Calculated properties

Within PBEsol, titanium ruthenium platinum silicide (TiRuPt2Si5) (P3m1, #156) (+1.5% strain applied along the [0001] axis) is found to have a D(E) averaged from about 0.2 eV below to about 0.2 eV above EF of 0.358 states/eV per atom, a strain energy of 1.751 meV per atom and a uniaxial stress σ (positive in tension) of 2.397 GPa. Within BEEF-vdW, ScTiPt (P-62m) is found to have a D(E) averaged from about 0.2 eV below to about 0.2 eV above EF of 0.798 states/eV per atom. Within r2SCAN, TaCo intermetallic (P4/nmm, #129) is found to have a D(E) averaged from about 0.2 eV below to about 0.2 eV above EF of 0.726 states/eV per atom, a ⟨vF⟩ of 3.236 10⁵ m/s, a spin polarisation in the vicinity of the Fermi level of -36.91 % and a maximum spin magnetic moment on a single atom of 1.547 Bohr magnetons. Mg4RhPd2Ag intermetallic (R-3m, #166) (under biaxial strain of +3% in the (0001) plane) was studied in PBEsol, where its D(E) averaged from about 0.2 eV below to about 0.2 eV above EF equals 0.433 states/eV per atom, its strain energy equals 17.95 meV per atom and its avg. in-plane stress (+ = tension) equals 5.813 GPa. ZrFeCoGa intermetallic (F-43m, #216) was studied in PBEsol, where its D(E) averaged from about 0.2 eV below to about 0.2 eV above EF equals 0.237 states/eV per atom, its ⟨vF⟩ equals 2.466 10⁵ m/s, its Hill shear modulus equals 97.30 GPa, its Young's modulus E in the Hill approximation equals 249.7 GPa, its elastic stiffness constant C11 equals 316.8 GPa and its elastic stiffness constant C12 equals 129.7 GPa. Within MS-PBEl, titanium niobium molybdenum oxide (TiNb2MoO6) (R3, #146) (lattice fixed to that of TiV2MoO6) is found to have a D(E) averaged from about 0.2 eV below to about 0.2 eV above EF of 0.222 states/eV per atom, a spin polarisation in the vicinity of the Fermi level of 80.76 % and a maximum spin magnetic moment on a single atom of 0.779 Bohr magnetons. CeNi intermetallic (Cmcm, #63) was studied in PBEsol, where its D(E) averaged from about 0.2 eV below to about 0.2 eV above EF equals 2.176 states/eV per atom and its ⟨vF⟩ equals 1.645 10⁵ m/s. MgTa4InC2 (P-6m2) (on the lattice of MgZr4InC2) was studied in v2-sregTM, where its D(E) averaged from about 0.2 eV below to about 0.2 eV above EF equals 0.464 states/eV per atom. Within LDA, ZrSi2-type hafnium digermanide (+2% strain applied along the [001] axis) is found to have a D(E) averaged from about 0.2 eV below to about 0.2 eV above EF of 0.293 states/eV per atom. Within HSE06, platinum palladium arsenide (PtPd5As) (P4/mmm, #123) is found to have a D(E) averaged from about 0.2 eV below to about 0.2 eV above EF of 0.356 states/eV per atom. Within vdW-DF-C09, PtAg2CuAl4 intermetallic (P3m1, #156) is found to have a D(E) averaged from about 0.2 eV below to about 0.2 eV above EF of 0.182 states/eV per atom. Within OFR2, WSe2 (P-3m1) (at 8 GPa) is found to have a D(E) averaged from about 0.2 eV below to about 0.2 eV above EF of 0.395 states/eV per atom and a ⟨vF⟩ of 4.541 10⁵ m/s.